Task: estimate the r2SCAN meta-GGA result for an interstitial Br atom in cubic Pd (palladium) (Fm-3m) (most stable position, Br coordination: 6 Pd) (remark: run without spin, though r2SCAN would give the crystal moments).
Answer: shortest Br-Pd distance 2.31 Å and distance of Br from the nearest ideal Pd site 1.96 Å